At the r²SCAN level, a pair made of a C-for-Si substitution and a Mg-for-Si substitution (CSi–MgSi) in β-Si3N4 (charge 0, atom: N with 1 C at 1.32 Å, 1 Si at 1.73 Å and 1 Mg at 2.00 Å, 1.3 Å from the defect) shows a net Bader charge on N in the ground state of -1.81 e and a change in N Bader charge relative to the perfect crystal of 0.50 e.